DFT results

We ran HSE06 on a substitutional rhodium impurity at the silicon site in 4H-carborundum in P63mc, no. 186 (4H, Si(h) site, q = +1) (remark: from a small supercell, whose images affect the defect strongly) and found that its minimum principal value of the onsite force-constant tensor Φii of the rhodium atom is 21.0 eV/Å², its middle eigenvalue of the on-site force-constant matrix of Rh is 21.0 eV/Å² and its largest eigenvalue of the on-site force-constant matrix of Rh is 21.1 eV/Å².